Simulation summary

| compound | symmetry | case | theory | remark | result |
|---|---|---|---|---|---|
| (112̄0)-oriented CoNi surface | P6̄m2 | 7.4 Å thick film | PBEsol+DMFT | - | maximum dynamically screened moment of a d shell in the paramagnetic state 1.686 μ_B; instantaneous d-shell moment (maximum over sites) 1.899 μ_B |
| (100)-oriented Mg₂ScZn surface | I4/mmm | 6.8 Å thick film | LDA | - | WF 3.8 eV |
| In₃GaAl₂As₆ | Pm | Ge-for-Al substitution (Ge_Al) (site 2 of 2), site fraction 1/4 | GGA-PBEsol | doubtful | energy of substitution 1.4 eV |
| (112̄0)-oriented ordered Ba₀.₅Sr₀.₅F surface | R3̄m | 11.0 Å thick film | r2SCAN-L | - | DOS within ~0.2 eV of EF 0.301 states/eV per atom |
| CuAlI₄ | I4̄ | Si-for-Al substitution (Si_Al), site fraction 1/5 | r²SCAN | - | theoretical energy of the lowest unoccupied state relative to the highest occupied state 0.516 eV |
| (100)-oriented Pd₂Ni surface | I4/mmm | 5.4 Å thick film | HSE | - | DOS within ~0.2 eV of EF 0.334 states/eV per atom; spin polarization near EF -36.12 %; largest on-site spin moment 1.380 μ_B |
| Cd₂HgS₃ | P1 | Cu-for-Cd substitution (Cu_Cd) (site 2 of 3), site fraction 1/12 | r2SCAN+D4 | doubtful: the moment doesn't fit the electron count, so bands are partly filled on this k-mesh | M_tot per cell 0.833 μ_B; largest on-site spin moment 0.292 μ_B |
| TiMo2TaS8 | P-6m2 | Se substituting for S (site 1 of 4), 12.5% Se | PBEsol+DMFT | - | maximum dynamically screened moment of a d shell in the paramagnetic state 0.051 μ_B; instantaneous d-shell moment (maximum over sites) 1.743 μ_B |
| (100)-oriented CaCo₂BP surface | I4mm | 3.6 Å thick film | LDA | doubtful: it includes the strain energy of another functional's geometry | surface energy 2.3 J/m² |
| W₂Mo₇Pt₃ | Pm | Ta-for-W substitution (Ta_W) (site 2 of 2), site fraction 1/4 | AM05 | doubtful: it includes the strain energy of another functional's geometry | energy of substitution -0.4 eV |
| D022 TaPd₃ | I4/mmm | Ti-for-Pd substitution (Ti_Pd) (site 1 of 2), site fraction 1/27 | HSE | - | DOS within ~0.4 eV of EF 0.304 states/eV per atom |
| gamma′-TaCo₃ | - | W-for-Ta substitution (W_Ta), doped with 12.5% tungsten | WC | - | DOS within ~0.4 eV of EF 1.024 states/eV per atom |
| CoZnSn | Ama2 | - | r2SCAN+rVV10 | - | DOS within ~0.2 eV of EF 0.518 states/eV per atom |
| LuRhSn | P31m | neutral Lu vacancy, 27-atom cell | r²SCAN | - | mean radial shift ⟨Δr⟩ of the defect's first neighbours (negative if inward) -0.044 angstrom; largest displacement of a host atom 0.395 angstrom |
| Zr₄SiC₂ | P2₁/m | neutral native C interstitial (Cᵢ), 28-atom cell, chemical potentials of the pure elements | GGA-PBEsol | - | ΔEf 0.4 eV |
| (110)-oriented Ca₂NH surface | Fd3̄m | 8.8 Å thick film | LDA | - | ionization potential 2.7 eV |
| Mn2Co2SiGe | P-6m2 | - | r²SCAN | - | theoretical VBM–CBM gap 0.0 eV |
| Tl₂InBiBr₆ | R3 | neutral H interstitial defect (Hᵢ), 30-atom supercell | HSE | doubtful | theoretical max. energy gap near EF 0.880 eV |
| AuCuIn₂Te₄ | I4̄2m | Hg-for-Au substitution (Hg_Au), site fraction 1/5 | revTPSS | doubtful: it includes the strain energy of another functional's geometry | energy of substitution -0.1 eV |
| Ni₇PdCu₄Sn₄ | Pmmm | - | GGA-PBEsol | - | DOS within ~0.4 eV of EF 0.555 states/eV per atom; arithmetic mean of the Voigt and Reuss shear moduli 56.00 GPa; E_VRH 151.4 GPa; max. Γ phonon freq. (computed cell) 239.9 cm-1; mixing enthalpy with respect to Pmmm Pd₂CuSn and Pmmm Ni₂CuSn 11.92 meV per atom; Poisson's ratio from the Hill-averaged bulk and shear moduli 0.351 |
| BaLa2Mn2O7 | I4/mmm | neutral Ba-on-La antisite, 24-atom cell | r²SCAN | - | DOS within ~0.4 eV of EF 0.090 states/eV per atom; spin polarization near EF 99.99 %; M_tot per cell 15 μ_B; largest on-site spin moment 3.476 μ_B |
| (001)-oriented Tl₂ReCl₂Br₄ surface | C2/m | 17.7 Å thick film | GGA-PBEsol | not the ground state | theoretical VBM–CBM gap 0.4 eV |
| ordered RhAl₂.₂₅In₀.₇₅ | P1 | - | PET-OMat-S (machine-learned potential) | - | bulk modulus K 109 GPa |
| westerveldite (FeAs) | - | (001) facet, 8.9 Å thick film | r²SCAN | not the ground state; doubtful: it includes the strain energy of another functional's geometry | surface energy 1.0 J/m² |
| Pb8S5Se3 | P-1 | neutral Se-on-Pb antisite (site 4 of 4), 32-atom cell | r²SCAN | - | theoretical max. energy gap near EF 0.475 eV; theoretical energy of the lowest unoccupied state relative to the highest occupied state 0.475 eV |
| Ga₄Te₂SeS | Pm | - | LDA | - | mixing enthalpy with respect to P2/m Ga₂TeS and P2/m Ga₂TeSe 2.529 meV per atom |
| Fe4Pd4Ni5 | I4/m | (100) surface, 9.4 Å film | EAM (force field) | - | surface energy 1.7 J/m² |
| (100)-oriented LaGaAl₃ surface | I4mm | 10.6 Å thick film | LDA | - | WF 3.9 eV |
| chalcopyrite AgGaSe₂ | - | Re-for-Ag substitution (Re_Ag), doped with 25% rhenium | r²SCAN | - | theoretical energy of the lowest unoccupied state relative to the highest occupied state 0.000 eV |
| Nb₅MoSn₂ | P4̄m2 | - | r²SCAN | - | cell parameter a 5.255 angstrom; unit-cell parameter c 5.280 angstrom; density 9.087 g/cm3; ⟨dNN⟩ 2.699 angstrom; avg. distance from Mo to its 14 NNs 3.053 angstrom |
| (112̄0)-oriented KLi₂LuSb₂ surface | P3̄m1 | 11.5 Å thick film | r²SCAN | - | ionization potential 3.7 eV |
| MgW₂O₆ | Pmn2₁ | Sr-for-Mg substitution (Sr_Mg), site fraction 1/4 | r²SCAN | - | energy of substitution -1.4 eV |